Computed values

Formula, System, Method, Remark, E_tot − E_tot(AbBcA BaCcB stacking) [meV per unit cell]
bilayer of α-In2Se3-type In2Te3 (fourfold side up) on α-In2Se3-type In2Te3 (fourfold side down) in AbBcA AcBbA stacking, "sites lettered from the bottom, anions in capitals", rev-vdW-DF2, "not checked against measurements; a layer's own planes slip at some shifts, so it may keep its form only by symmetry; a layer's own planes begin to slip between the stable stackings; sensitive to the choice of valence shells", 147.41